We ran r²SCAN on BaNb₄O₆ (space group P4/mmm, #123) and found that its average Ba Bader charge is 1.61 e, its average Nb Bader charge is 1.58 e and its average O Bader charge is -1.32 e.

When La₃ScAs₅ (space group P6₃/mcm, #193) is calculated with r²SCAN, the average La Bader charge is 1.61 e, the average Sc Bader charge is 1.57 e and the average As Bader charge is -1.28 e.

We ran r²SCAN on KThO(AsO₄) (space group C2/c, #15) and found that its average K Bader charge is 0.87 e, its average Th Bader charge is 2.81 e, its average As Bader charge is 2.84 e and its average O Bader charge is -1.30 e.

We ran r²SCAN on ScPd6In (space group P4/mmm) and found that its average Sc Bader charge is 1.66 e, its average Pd Bader charge is -0.42 e and its average In Bader charge is 0.83 e.

When Rh₄Pd₂In₂C (space group P4/mmm, #123) is calculated with r²SCAN, the average Rh Bader charge is -0.08 e, the average Pd Bader charge is -0.35 e, the average In Bader charge is 0.83 e and the average C Bader charge is -0.67 e.

When Rb2SrMgBi2 (space group Pmc21) is calculated with r2SCAN+rVV10, the average Rb Bader charge is 0.68 e, the average Sr Bader charge is 1.38 e, the average Mg Bader charge is 1.42 e and the average Bi Bader charge is -2.08 e.

When AgPtCl₆ (space group C2/c, #15) is calculated with r2SCAN+rVV10, the average Ag Bader charge is 0.83 e, the average Pt Bader charge is 1.08 e and the average Cl Bader charge is -0.32 e.

We ran r²SCAN on Ca3LaCo8P8 (space group P4/mmm) and found that its average Ca Bader charge is 1.38 e, its average La Bader charge is 1.55 e, its average Co Bader charge is 0.06 e and its average P Bader charge is -0.78 e.

When K₄Cu₃Br₁₀ (space group I4/mmm, #139) is calculated with r2SCAN+U+rVV10, the average K Bader charge is 0.87 e, the average Cu Bader charge is 0.73 e and the average Br Bader charge is -0.56 e.

We ran r²SCAN on Ca₃Hf₂NbN₆ (space group C2/m, #12) and found that its average Ca Bader charge is 1.40 e, its average Hf Bader charge is 2.31 e, its average Nb Bader charge is 2.28 e and its average N Bader charge is -1.85 e.

When AlPSe (space group C2/m, #12) is calculated with r2SCAN+rVV10, the average Al Bader charge is 2.19 e, the average P Bader charge is -0.69 e and the average Se Bader charge is -1.50 e.

When K2TcBr2F4 (space group C2/m) is calculated with r²SCAN, the average K Bader charge is 0.89 e, the average Tc Bader charge is 2.12 e, the average Br Bader charge is -0.55 e and the average F Bader charge is -0.70 e.

We ran r²SCAN on Sc₂S (space group P6₃/mmc, #194) and found that its average Sc Bader charge is 0.77 e and its average S Bader charge is -1.54 e.

When LaRhSi₂ (space group R3̄m, #166) is calculated with r²SCAN, the average La Bader charge is 1.48 e, the average Rh Bader charge is -1.34 e and the average Si Bader charge is -0.07 e.

When Sr₄Zn₃In (space group Pmm2, #25) is calculated with r²SCAN, the average Sr Bader charge is 1.26 e, the average Zn Bader charge is -1.21 e and the average In Bader charge is -1.41 e.

When ordered Ta₀.₅Nb₀.₅O₂ (space group P2/c, #13) is calculated with r²SCAN, the average Ta Bader charge is 2.97 e, the average Nb Bader charge is 2.11 e and the average O Bader charge is -1.27 e.

We ran r2SCAN+rVV10 on C₆H₁₈Cl₂N₂O₂ (space group P1̄, #2) and found that its average C Bader charge is 0.34 e, its average H Bader charge is 0.23 e, its average O Bader charge is -1.19 e, its average N Bader charge is -1.12 e and its average Cl Bader charge is -0.77 e.

When YNi6Si4 (space group P-6m2) is calculated with r²SCAN, the average Y Bader charge is 1.71 e, the average Ni Bader charge is -0.39 e and the average Si Bader charge is 0.16 e.

When In₂TeO₆ (space group P4₂/mnm, #136) is calculated with r²SCAN, the average In Bader charge is 2.05 e, the average Te Bader charge is 3.47 e and the average O Bader charge is -1.26 e.

When BaPdAgIn (space group R3m) is calculated with r²SCAN, the average Ba Bader charge is 1.27 e, the average Pd Bader charge is -0.87 e, the average Ag Bader charge is -0.52 e and the average In Bader charge is 0.12 e.

When C6H20CuNiO16 (space group P-1) is calculated with r2SCAN+U+rVV10, the average Cu Bader charge is 1.30 e, the average Ni Bader charge is 1.42 e, the average H Bader charge is 0.53 e, the average C Bader charge is 1.13 e and the average O Bader charge is -1.26 e.

We ran r2SCAN+rVV10 on Ca₄SbNSe (space group Cmcm, #63) and found that its average Ca Bader charge is 1.42 e, its average Sb Bader charge is -2.06 e, its average N Bader charge is -2.02 e and its average Se Bader charge is -1.58 e.

When Nb5S8 (space group P312) is calculated with r2SCAN+rVV10, the average Nb Bader charge is 1.57 e and the average S Bader charge is -0.98 e.

We ran r2SCAN+U on Ra₂CoReO₆ (space group Fm3̄m, #225) and found that its average Ra Bader charge is 1.64 e, its average Co Bader charge is 1.40 e, its average Re Bader charge is 2.77 e and its average O Bader charge is -1.24 e.

We ran r²SCAN on AlTaO₄ (space group I4₁md, #109) and found that its average Al Bader charge is 2.60 e, its average Ta Bader charge is 3.06 e and its average O Bader charge is -1.42 e.

When Ba₇AuSb₂O₂ (space group I4/mmm, #139) is calculated with r2SCAN+rVV10, the average Ba Bader charge is 1.26 e, the average Au Bader charge is -2.06 e, the average Sb Bader charge is -1.90 e and the average O Bader charge is -1.48 e.

We ran r2SCAN+U on Ti₃GeO₇ (space group P2₁/m, #11) and found that its average Ti Bader charge is 2.39 e, its average Ge Bader charge is 1.37 e and its average O Bader charge is -1.22 e.

We ran r²SCAN on RbCl₂F₈ (space group C2/m, #12) and found that its average Rb Bader charge is 0.95 e, its average Cl Bader charge is 1.43 e and its average F Bader charge is -0.48 e.

When LaIrSn (space group P-62m) is calculated with r²SCAN, the average La Bader charge is 1.46 e, the average Ir Bader charge is -1.55 e and the average Sn Bader charge is 0.09 e.

When SrCu₂SbAs (space group P4/nmm, #129) is calculated with r²SCAN, the average Sr Bader charge is 1.42 e, the average Cu Bader charge is -0.03 e, the average Sb Bader charge is -0.74 e and the average As Bader charge is -0.62 e.

When Au₄BiSb (space group F4̄3m, #216) is calculated with r²SCAN, the average Au Bader charge is -0.25 e, the average Bi Bader charge is 0.65 e and the average Sb Bader charge is 0.33 e.

We ran r²SCAN on TaV₃C₂As₂ (space group P3m1, #156) and found that its average Ta Bader charge is 1.60 e, its average V Bader charge is 1.35 e, its average C Bader charge is -1.83 e and its average As Bader charge is -1.00 e.